DFT results

With HSE, we obtain for a complex of a H interstitial defect and a monovacancy in diamond cubic Si (charge 0, spin 1/2, about Cs symmetry, nucleus: Si with 4 Si at 2.35 to 2.36 Å, 5.89 Å from the atom with the most spin) (remark: the isotropic part lacks core polarization) a Fermi-contact hyperfine coupling a for silicon-29 of -12.0 MHz and an anisotropic part b of the silicon-29 hyperfine interaction (where A∥ = a + 2b) of -1.94 MHz.